DFT results

compound & system & functional & remark & result \\
\hline
V_O + H near the interface of a-HfO$_2$ on a-SiO$_2$ & a-HfO$_2$ side of interface 1, d = 1.2 Å & HSE06 & one site in one model; a metastable level; the glass itself may hold the carrier; this method missed its lab check & +1/0 CTL referenced to the VBM of amorphous HfO$_2$ 4.64 eV \\
vacant O site near the boundary between non-crystalline HfO$_2$ and non-crystalline Al$_2$O$_3$ & layer: amorphous Al$_2$O$_3$, distance from interface 2: 0.5 Å, bonded atoms: 2 Al + 1 Hf & TASK & one site in one model; a metastable level in HSE06; the glass itself may hold the carrier; the same calculation in HSE06 missed its lab check & 0/-1 CTL referenced to the VBM of amorphous HfO$_2$ 4.53 eV; -1/-2 CTL referenced to the VBM of amorphous HfO$_2$ 4.44 eV \\
extra H atom at an interstitial site near the amorphous HfO$_2$/amorphous InGa$_3$Zn$_2$O$_8$ interface & site in a-InGa$_3$Zn$_2$O$_8$ at 0.2 Å from interface no. 1, bound to 1 O in the +1 state and to 1 Hf plus 1 Zn in the -1 state & HSE06 & one site in one model; one charge is only metastable; this method missed its lab check & +1/-1 CTL referenced to the VBM of amorphous HfO$_2$ 3.52 eV; (+1/-1) charge transition level below the CBM of amorphous HfO$_2$ 2.03 eV \\
near-interface O vacancy in HfO$_2$/Si(001) & depth 6.6 Å in a-HfO$_2$ from interface 2, the lower face of Si(001), with 3 Hf nearest neighbours & HSE06 & one site in one model; one charge is only metastable; a lower structure may be missing; this method missed its lab check & +2/0 CTL referenced to the VBM of amorphous HfO$_2$ 3.90 eV; (+2/0) charge transition level below the CBM of amorphous HfO$_2$ 1.65 eV \\